First-principles data

- clean anatase TiO2(101) surface, F atom (bonded to H, and to Ti of the surface; donating an H bond to O) of intact adsorbed HF, θ = 0.86 nm⁻²: r²SCAN+rVV10 bond length d(F-H) 0.95 Å, adsorbate–surface F–Ti bond length 2.38 Å, H···O distance of the donated hydrogen bond 1.85 Å, Δz above the uppermost heavy atom of the adsorbate-free surface 1.1 Å